When a C atom (in CH3AlCl; bonded to 3 H and Al) of the adsorbed product of the step O-H* + AlMe2Cl → O-AlMeCl* + CH4 on monoclinic HfO2(001) hydroxylated to 7.6 bridged OH groups/nm² (0.95 nm⁻² coverage) is calculated with r2SCAN ΔSCF on r2SCAN+rVV10 geometries (remark: its lab check passed, but had no case like this; the product may have lower forms), the C 1s BE (vs. E_vac of the adsorbate-free surface, one-point calibration to experiment) is 288.06 eV.